Calculated properties

Si₄Ge₃C (#215)
functional: LDA
atomic volume: 17.4 Å³ per atom

ScNb₂Si₂ (#127)
functional: OFR2
density of states within about 0.2 eV of the Fermi energy: 0.446 states/eV per atom

Sr₃Ti₂SnO₉ (#164), -1.2% [11-20] uniaxial strain
functional: HSE06
computed bandgap: 4.17 eV

Sc₂InGaO₆ (#164)
functional: HSE06
computed bandgap: 3.79 eV